{"compound": "In3SeF7", "space_group": "P3m1", "method": "LDA", "remark": "doubtful", "hole conductivity effective mass (directional harmonic mean) [mₑ]": 3.162}
{"compound": "ordered BaSe0.75Te0.25", "space_group": "I4/mmm", "method": "PBEsol", "formation energy from the elements [eV atom⁻¹]": -1.96}
{"compound": "V11Cr", "space_group": "Cmmm", "system": "(010) surface, 12.5 Å film", "method": "SOGGA", "near-Fermi-level density of states (DOS, window half-width ≈ 0.2 eV) [states/eV per atom]": 1.607}
{"compound": "Ti4Pb3SrO12", "space_group": "Amm2", "system": "neutral O-site vacancy (V(O)) (site 3 of 5), simulation box of 40 atoms", "method": "HSE06", "remark": "doubtful: it relaxed to a cell whose proportions differ from the given one's by over 8%", "computed largest energy gap near the Fermi level [eV]": 1.789, "computed HOMO-LUMO gap [eV]": 1.571}
{"compound": "ZnCu2Zr(110)", "space_group": "Fm-3m", "system": "10.8 Å thick", "method": "HSE12s", "computed Eg [eV]": 0.00}
{"compound": "SnCuPdCo(11-20)", "space_group": "P3m1", "system": "3.9 Å thick", "method": "PBEsol+DMFT", "largest local d moment surviving at long times in the paramagnet [μB]": 1.782, "highest instantaneous on-site magnetic moment of the d electrons [μB]": 1.911}
{"compound": "Ir3TiO8", "space_group": "R-3", "system": "Cl substituting for O (Cl(O)) (next to 3 Ir), substitution level 1/16", "method": "optB88-vdW", "remark": "doubtful: it includes the strain energy of another functional's geometry", "substitution energy E_sub [eV]": 3.04}
{"compound": "TiSe (titanium(II) selenide)", "space_group": "P-6m2", "method": "HISS", "near-Fermi-level density of states (DOS, window half-width ≈ 0.4 eV) [states/eV per atom]": 0.144}
{"compound": "Au (gold)", "system": "As substitutional (As(Au)), substitution level 1/27", "method": "r2SCAN", "substitution energy E_sub [eV]": 0.75}
{"compound": "L12 Rh3Ti(111)", "system": "6.6 Å thick", "method": "CHGNet 0.3.0 (machine-learned potential)", "surface energy γ [J m⁻²]": 1.38}
{"compound": "InCu2Hf", "system": "(110)-oriented film, thickness of about 9 Å, with substitution of the outermost Cu by Co", "method": "r2SCAN", "remark": "doubtful", "magnetic moment [μB per atom]": 0.14}
{"compound": "Sn2BaO3", "space_group": "Pca2_1", "system": "As substituting for O (As(O)) (site 2 of 3), substitution level 1/12", "method": "HSE06", "remark": "doubtful: a missing or small moment may come from starting with too little spin, or none", "computed largest energy gap near the Fermi level [eV]": 1.101, "computed HOMO-LUMO gap [eV]": 0.000}
{"compound": "NiCo2Nb(0001)", "space_group": "R-3m", "system": "12.3 Å thick", "method": "vdW-DF2", "magnetic moment [μB per atom]": 0.23}
{"compound": "Co6TaGe6", "space_group": "P6/mmm", "method": "PBEsol", "formation energy from the elements [eV atom⁻¹]": -0.30}
{"compound": "Sn2InBr5", "space_group": "Fmmm", "system": "Zn substituting for In (Zn(In)), substitution level 1/4", "method": "r²SCAN0", "largest local magnetic moment (spin contribution) [μB]": 0.444}
{"compound": "PdSr2(001)", "space_group": "Pnma", "system": "19.3 Å thick", "method": "HSE06", "electron work function [eV]": 2.52}